When Co4GaGe3 (R3) (-2% biaxial strain in the (11-20) plane) is calculated with PBEsol, the mean atomic volume is 11.8 A^3/atom. We ran LDA on rock salt CdTe (constrained to the HgTe lattice) and found that its electronic DOS in a window of about ±0.2 eV centered on the Fermi energy is 0.432 states/eV per atom, its average vF is 5.961 10⁵ m/s, its Hill-averaged shear modulus GH is 26.61 GPa, its VRH Young's modulus is 70.32 GPa, its elastic modulus C12 is 33.62 GPa and its elastic modulus C44 is 17.58 GPa. In experiments on unstrained CdTe (F-43m), the shear modulus is 14.2 GPa and the Young's modulus is 37.3 GPa. We ran PBE on ordered Si0.5Ge0.5 (Cm) (+3% biaxial strain in (001), no Poisson relaxation) and found that its mean nearest-neighbour (NN) spacing is 2.448 Å, its shortest Si nearest-neighbour distance is 2.415 Å and its longest Si–neighbour distance in the first coordination sphere is 2.500 Å. When BaTiS3 (R3m) is calculated with SCAN, the formation energy is -1.90 eV/atom. We ran r2SCAN on Ta2Nb2CN3 (I4/mmm) (at 10 GPa) and found that its lattice parameter a is 4.383 Å, its unit-cell parameter c is 8.771 Å, its density is 11.86 g/cm³ and its mean nearest-neighbour (NN) spacing is 2.172 Å. We ran PBE+D3 on CuGaSSe (Cc) and found that its reciprocal of the direction-averaged inverse hole effective mass is 0.210 m0. When ordered MnSe0.25Te0.75 (P4mm) is calculated with PBE+D3(BJ) (remark: not the ground state), the electronic DOS in a window of about ±0.2 eV centered on the Fermi energy is 0.728 states/eV per atom, the spin polarization P close to the Fermi level is 48.72 % and the highest spin moment of any atom is 1.629 Bohr magnetons. When HfTiSe4 (I-4m2) (at 5 GPa) is calculated with PBE, the electronic DOS in a window of about ±0.2 eV centered on the Fermi energy is 0.275 states/eV per atom. We ran PBEsol on NbFe6Sn6 (P6/mmm) and found that its mean atomic volume is 16.1 A^3/atom. We ran GFN1-xTB (tight binding) on ordered W0.5Mo0.5Se2 (P-3m1) (remark: doubtful: it relaxed to a cell whose proportions differ from the given one's by over 8%) and found that its reciprocal of the direction-averaged inverse hole effective mass is 0.781 m0. When CdZnSn2O6 (R3) (-0.75% (10-10) biaxial strain) is calculated with PBE0@PBE, the computed bandgap is 3.84 eV. We ran PW91 on SnHg3S4 (P4/mmm) and found that its electronic DOS in a window of about ±0.2 eV centered on the Fermi energy is 0.258 states/eV per atom. We ran PBEsol on ordered Ni3Ge0.5Si0.5 (P4/mmm) (+1% (001) biaxial strain) and found that its lattice parameter a is 3.529 Å, its unit-cell parameter c is 6.915 Å, its density is 8.733 g/cm³, its mean nearest-neighbour (NN) spacing is 2.453 Å, its shortest Si nearest-neighbour distance is 2.439 Å and its longest Si–neighbour distance in the first coordination sphere is 2.495 Å. We ran PBE+D3(BJ) on P-AuBr and found that its computed direct gap Eg,dir is 1.459 eV. We ran r2SCAN on SnGeSi2O8 (Imm2) (+1% uniaxial strain along [010]) and found that its computed bandgap is 3.45 eV. When TiNbSiGe (Pmm2) (-1% (001) biaxial strain) is calculated with PBE, the electronic DOS in a window of about ±0.2 eV centered on the Fermi energy is 0.539 states/eV per atom, the strain-induced change in total energy is 3.298 meV/atom and the mean biaxial stress (tension positive) is -3.367 GPa. We ran PBEsol on CsInO2 (P6_3/mmc) and found that its effective mass of electrons is 0.28 m0. We ran MACE-MPA-0+D3(BJ) (machine-learned potential) on beta-Na3PS4 and found that its Hill-averaged shear modulus GH is 9.22 GPa, its VRH Young's modulus is 25.14 GPa, its elastic modulus C11 is 56.70 GPa, its elastic modulus C12 is 17.67 GPa, its elastic modulus C44 is 5.29 GPa and its ν_VRH is 0.363. When AlB3N4 (Pmm2) is calculated with LDA (remark: doubtful: it includes the strain energy of another functional's geometry), the formation energy is -1.30 eV/atom. When VO (R-3m) (under uniaxial strain of -1% in the [0001] direction) is calculated with PBE, the computed bandgap is 0.81 eV. When VCl2 (C2/m) (-1% (001) biaxial strain) is calculated with LDA (remark: doubtful), the reciprocal of the direction-averaged inverse hole effective mass is 2.333 m0. When KLuS2 (R-3m) is calculated with r2SCAN, the effective mass of electrons is 0.53 m0. We ran LDA on SrGa2 (P6/mmm) and found that its electronic DOS in a window of about ±0.2 eV centered on the Fermi energy is 0.461 states/eV per atom and its average vF is 5.156 10⁵ m/s. We ran PBE on ordered Sn0.5Si0.5Se2 (P2) and found that its computed bandgap is 0.96 eV.